Formula	Space group	System	Method	Remark	E$_f$ − E$_f$,min for H sites, Ti-rich limit bounded by zero native defect formation energy [eV]	E$_f$ − E$_f$,min for H sites, Si-rich limit bounded by zero native defect formation energy [eV]	Formation energy relative to the most stable H site, at the midpoint of the chemical potential range [eV]
Si$_2$Ti	Cmcm, orthorhombic	complex formed by a missing titanium atom and the hydrogen interstitial	RPBE	not checked against measurements	2.74	0.00	1.10